{"compound": "intermetallic RuCo₃", "space_group": "P6̄m2", "method": "HSE12s", "theoretical band gap [eV]": 0.0}
{"compound": "Ce2PdRh5B2", "space_group": "I4/mmm", "method": "PBEsol", "magnetic moment [μB per atom]": 0.1}